Simulation summary

1. GaAs, point defect Au_Ga, charge +1, spin 3/2, about C3v symmetry, nucleus: Au with 4 As at 2.51 to 2.53 Å, part of the defect and with the most spin: HSE06 (remark: transition-metal guests' couplings missed their lab check; the ground state is unsure; the orbital term is left out, and may be large) ¹⁹⁷Au isotropic hyperfine coupling constant -51.1 MHz, b(¹⁹⁷Au) (A_∥ = A_iso + 2b) 0.92 MHz
2. 4H-SiC, point defect Au_Si, 4H polytype, charge +1, spin 1, on the hexagonal site of Si, about Cs symmetry, nucleus: Au with 4 C at 2.09 to 2.14 Å, part of the defect, 2.14 Å from the atom with the most spin: PBEsol on HSE06 geometries (remark: transition-metal guests' couplings missed their lab check; the ground state is unsure; the orbital term is left out, and may be large) ¹⁹⁷Au isotropic hyperfine coupling constant -33.5 MHz, b(¹⁹⁷Au) (A_∥ = A_iso + 2b) -8.91 MHz